monoclinic PtPdNi2 (space group Cm) (AFM, alternating (100) planes) was studied in DFT-LDA (remark: doubtful: it includes the strain energy of another functional's geometry), where its relative energy E_rel (FM-initialized state taken as zero) equals 23.20 meV per Ni atom.